Q: What does WC give for Cd<sub>2</sub>MnN<sub>4</sub>P (space group Fmm2, No. 42)?
A: The calculated bandgap energy is 0.00 eV.

Task: estimate the HSE06 hybrid DFT result for GaPd<sub>2</sub> (space group C2/m, No. 12).
Answer: calculated bandgap energy 0.00 eV

Q: What does MS-PBEl give for ordered CoSi<sub>1.5</sub>Ge<sub>0.5</sub> (space group Pn-3m, No. 224)?
A: The calculated bandgap energy is 0.00 eV.

Task: estimate the DFT-LDA result for B<sub>3</sub>Zr<sub>2</sub> (space group Cmcm, No. 63) (uniaxially strained by +2% along [001]).
Answer: calculated bandgap energy 0.00 eV

Q: What does r2SCAN meta-GGA give for AgSb (space group Cmcm, No. 63)?
A: The calculated bandgap energy is 0.00 eV.

Q: What does r2SCAN meta-GGA give for AlSbSn (space group P-3m1, No. 164) (at the lattice parameters of AlGeSb)?
A: The calculated bandgap energy is 0.46 eV.

Q: What does DFT-LDA give for SrZnSi2O6 (space group R-3)?
A: The calculated bandgap energy is 3.50 eV.

Task: estimate the PBEsol+D3(BJ) result for C<sub>5</sub>H<sub>8</sub>BrIN<sub>2</sub>OS (space group P-1, No. 2).
Answer: calculated bandgap energy 2.37 eV